First-principles data

transition-state theory on rev-vdW-DF2//r²SCAN+rVV10 gives the reaction C2H5* → H* + C2H4(g) (β-hydride elimination; the group's β H atom goes to the Si atom that bore the alkyl) at two neighbouring top atoms (Si-C2H5 and Si-H) on otherwise H-covered 4H-SiC(0001) (0.98 nm² cell) (remark: not checked against measurements) a log10 of the rate constant of crossing the barrier in s⁻¹ (1100 °C) of 0.5, a log10 of the rate constant of crossing the barrier in s⁻¹ (1350 °C) of 2.5 and a log10 of the rate constant of crossing the barrier in s⁻¹ (1600 °C) of 4.0.
r²SCAN with spin–orbit coupling + Boltzmann transport with a constant mean free path gives LuNi4B (space group P6/mmm) (r2SCAN structure) (remark: the same calculation in r2SCAN missed its lab check; a component's sign depends on the scattering that is assumed; so anisotropic that a polycrystal's value can lie far from the mean) an ordinary weak-field Hall coefficient at 295 K (negative if electron-like) (field along a) of -0.060 ×10⁻¹⁰ m³/C, an ordinary weak-field Hall coefficient at 295 K (negative if electron-like) (field along c) of 0.764 ×10⁻¹⁰ m³/C and an ordinary weak-field Hall coefficient at 295 K (negative if electron-like) (averaged over directions) of 0.215 ×10⁻¹⁰ m³/C.
HSE06 on r²SCAN geometries predicts that a Ga atom (bonded to 4 O at 1.85 to 1.89 Å) in amorphous form of InGaZnO$_4$ (defect-free, melt-quenched sample 7) (remark: such values missed their lab check; a learned potential made the glass; the sign means little, as η is near 1) has a quadrupole coupling C_Q of ⁷¹Ga of -10.1 MHz.
optB86b-vdW predicts that a bilayer of H-MoSTe (Te-Mo-S from the bottom) on WSe2 in AbA BaB stacking (sites lettered from the bottom, anions in capitals, strained to a common lattice) (remark: not checked against measurements; sensitive to the choice of valence shells) has an interlayer spacing between the facing atomic planes of 3.335 Å.
r²SCAN+rVV10 with spin–orbit coupling predicts that osmium atom replacing molybdenum in a free-standing 2H-MoS$_2$ monolayer (remark: such values missed their lab check) has a transition level above valence band (0/-1) of 1.90 eV, a transition level below conduction band (0/-1) of -0.17 eV and a transition level relative to the vacuum level (0/-1) of -4.22 eV.
PBEsol on r²SCAN+rVV10 geometries gives perovskite SrTiO3 with 4 Ca for Sr in 8 formula units (one quasi-random cell, (001) film clamped to the lattice of SrMoO3, space group Pm, pseudocubic axes a ≤ b) (remark: this method missed its lab check; for one orientation of the dopants) an optical permittivity along a of 5.27, an optical permittivity along b of 5.54 and an optical permittivity along c of 5.86.
scalar-relativistic LDA gives the S–Zr pair (neutral atoms, isolated) (spin-polarized (unrestricted), lowest state found) (remark: unlike r2SCAN's) a net number of unpaired spins (1.1 Å apart) of 2, a net number of unpaired spins (1.2 Å apart) of 2, a net number of unpaired spins (1.3 Å apart) of 2, a net number of unpaired spins (1.4 Å apart) of 0.00, a net number of unpaired spins (1.5 Å apart) of 0.00 and a net number of unpaired spins (1.6 Å apart) of 0.00.
LAK on r²SCAN geometries predicts that an O atom (bonded to 3 In and 1 Zn; 2.07 Å from the defect) at an O vacancy holding one H (charge +1; as H on metal; the missing O was bonded to 3 In and 1 Zn; nearest metals Zn at 1.9 Å, In at 2.2 Å, In at 2.3 Å, In at 2.7 Å and Zn at 3.6 Å) in amorphous In-Ga-Zn oxide (In:Ga:Zn = 1:1:2) (remark: such values missed their lab check; a learned potential made the glass; includes a lasting rearrangement of the glass) has a quadrupole coupling C_Q of ¹⁷O of 2.70 MHz.
DD-PBE0 gives Cl interstitial in an amorphous Ga-Zn mixed oxide (Ga:Zn = 1:5 by moles of metal) (site where it relaxes to chloride at q = -1, with Cl–Zn bonds of 2.33 and 2.59 Å, Fermi level at the CBM, referenced to ½Cl$_2$) (remark: a learned potential made the glass; not checked against measurements; one site in one model) a formation energy (charge -1) of -2.08 eV.
optB88-vdW//r²SCAN+rVV10 predicts that the reaction Ru(EtCp)2 → C14H17Ru* + H* (by C-H scission; Ru(EtCp)2 = bis(ethylcyclopentadienyl)ruthenium) at a full inhibitor layer of hexanethiol (bound by HexSH → C6H13S* + ½ H2; 5.7 per nm²) on bare Ru(0001) (1.57 nm² cell) (remark: not checked against measurements; a structure isn't fully relaxed; from a constrained structure, not a true saddle; the inhibitors move aside, over an unknown barrier) has a transition-state energy (relative to the separated reactants) of 6.27 eV, an activation barrier (from the adsorbed state) of 6.84 eV and a shift of the transition-state energy by the inhibitor (inhibited less uninhibited surface, each at its best site) of 7.94 eV.
LAK on r²SCAN geometries predicts that a Ga atom (bonded to 4 O; 3.97 Å from the defect) at interstitial H (charge +1; as a hydroxyl; nearest metals Ga at 2.5 Å, Ga at 2.5 Å, Ga at 2.7 Å, Ga at 2.7 Å and Ga at 2.8 Å) in a-In–Ga–Zn–O with cation ratio In:Ga:Zn = 1:4:1 (remark: such values missed their lab check; a learned potential made the glass) has a quadrupole coupling C_Q of ⁷¹Ga of 14.7 MHz.
PBE0-D3(BJ)//ωB97X-D3(BJ) predicts that the gas-phase DEA reaction MoH$_2$Cl$_4$ + e⁻ → MoH$_2$Cl$_3$ + Cl⁻ (remark: not checked against measurements; the neutral has a lower form) has a thermochemical threshold energy at 0 K of -1.60 eV.